Computed values

According to r2SCAN meta-GGA, substitutional silver on the silicon site in 4H-carborundum (Si(h) site, total magnetization 2 μ_B (q = +1) and 3 μ_B (q = 0)) (remark: this method missed its lab check) has a (+1/0) thermodynamic transition level above the valence band edge of 0.12 eV and a (+1/0) thermodynamic transition level below the conduction band edge of 2.49 eV. At the DD-r²SCAN level, substitutional rhenium on the hafnium site in m-hafnium dioxide (total spin moment of 1 μB in the -2 charge state and 0 μB in the -3 charge state, with a metastable structure in the -2 charge state) (remark: one charge is never the lowest (negative U)) shows a (-2/-3) thermodynamic transition level above the valence band edge of 5.40 eV and a (-2/-3) thermodynamic transition level below the conduction band edge of 1.18 eV.